First-principles data

B1 MgO with 1 substitutional Be on the Mg sublattice per 16-formula-unit supercell, (111) film at -1% biaxial strain, space group Cm, pseudocubic axes a ≤ b ≤ c
functional: DFT-PBEsol
remark: not checked against measurements
lattice constant a: 4.174 Å
lattice constant b: 4.174 Å
lattice constant c: 4.187 Å
volume per formula unit: 18.24 Å³
largest deviation of a cell angle from 90°: 0.7 degrees

beta-silicon nitride, B incorporated on the Si sublattice adjacent to H in an interstitial position, ground-state structure at each charge state q
functional: DD-r²SCAN
remark: not checked against measurements
relaxation volume (charge 0): -1.4 Å³
slope of the formation energy with tensile biaxial strain in the (001) plane (charge 0): -71 meV/%
slope of the formation energy with tensile strain under uniaxial stress along [100] (charge 0, minimum over orientations): -63 meV/%
slope of the formation energy with tensile strain under uniaxial stress along [100] (charge 0, maximum over orientations): 47 meV/%

amorphous SiO2 with 4.1 OH per nm², reaction O-H* + Ru(PhEt)(Et-chd) → O-Ru(Et-chd)(PhEt·H)* (Ru(PhEt)(Et-chd) = (1-ethyl-1,4-cyclohexadiene)(ethylbenzene)ruthenium), 1.45 nm² cell
functional: ωB97M-V//r²SCAN+rVV10
remark: not checked against measurements; one patch of a glass that a learned potential made; the slab has a lower form
reaction energy (from the separated reactants to the adsorbed products): -1.02 eV

gas-phase dissociative ionization e⁻ + Ge(allyl)Cl3 → GeCl3⁺ + allyl + 2 e⁻
functional: PBE0-D3(BJ)//ωB97X-D3(BJ)
remark: not checked against measurements
thermochemical threshold energy at 0 K: 11.07 eV

gas-phase dissociation RhMeCl2 → RhCl2 + CH3
functional: CCSD(T)//ωB97X-D3(BJ)
remark: not checked against measurements; a ground state's spin is unsure
bond dissociation energy at 0 K: 2.05 eV

the reactant complex of the gas-phase reaction HfCl4 + SiH3NHSiH3 → Hf(N(SiH3)2)Cl3 + HCl, singlet; second reactant: a molecular model of an imide bridge; surface modeled: silicon nitride
functional: ωB97X-D3(BJ)
H-Cl distance (bond that the reaction forms): 2.76 Å
H-Cl Mayer bond order (bond that the reaction forms): 0.00

HfF₄ (100) surface, reaction Hf(CF3COO)3* + F* → Hf vacancy + HfF(CF3COO)3(g) at a top Hf atom (originally bonded to 6 F), 1.52 nm² surface cell
functional: HSE06-D3(BJ)//r²SCAN+rVV10
remark: not checked against measurements
desorption energy of the etch product: 4.75 eV

Be interstitial in a-SiO₂, Fermi level in the centre of the gap
functional: DD-PBE0 on r²SCAN geometries
remark: not checked against measurements; a learned potential made the glass; no lower charge was tried
most stable charge state: 2 e

the reaction Ti(CH3CH(CH2)CH3)CpCl2* + H* → TiCpCl2* + CH3CH(CH3)CH3* on Al-terminated Al3Ti(110)
functional: rev-vdW-DF2
Ti-C distance in the transition state (breaking bond): 2.35 Å
C-H distance in the transition state (forming bond): 1.58 Å
magnitude of the transition state's imaginary frequency (rigid slab): 901 cm-1
net Bader charge on the adsorbate in the transition state: -1.21 e
zero-point correction to the forward barrier: 0.06 eV

orthorhombic Rh₂Si (Pnma, No. 62), Si self-interstitial
functional: r²SCAN + dilute-defect thermodynamics
remark: not checked against measurements; a host atom left its site as it relaxed; may depend on the cell's size
effective formation energy at low temperature (stoichiometric crystal): 4.14 eV

HfN (Fm-3m), Mn migration by the vacancy mechanism, on N's site, paired with a vacancy of N
functional: optB86b-vdW on r²SCAN geometries
remark: not checked against measurements
solute-vacancy binding energy (positive if they attract): 0.09 eV

CCO adsorbed on Rh(211)
functional: rev-vdW-DF2
net Bader charge on the adsorbate: -0.56 e
work function change on adsorption (one adsorbate per 1.07 nm²): 0.44 eV
highest harmonic wavenumber of the adsorbate: 1606 cm-1